First-principles data

Within ωB97X-D3(BJ), the SiHI₂N(CH₃)₂ + HI → SiI₃N(CH₃)₂ + H₂ protolysis transition state in the gas phase (on the S = 0 spin surface) is found to have a Si-H distance (breaking bond) of 1.73 Å, a Si-H Mayer bond order (breaking bond) of 0.38, a H-I distance (breaking bond) of 2.07 Å, a H-I Mayer bond order (breaking bond) of 0.26, a Si-I distance (forming bond) of 2.97 Å and a Si-I Mayer bond order (forming bond) of 0.56.
the second transition state in the aqueous oxidation of the Si-H bond of Si(SiH3)(CH3)(OH)-H (a cluster model of silicon with carbon) by peracetic acid (3 further explicit waters, etchant at 1 mol/L, multistep oxidation; at this point: 2 H transfers) was studied in B3LYP-D4/C-PCM, where its Si-H distance (bond to the leaving group) equals 1.492 Å and its magnitude of the imaginary frequency equals 430 cm-1.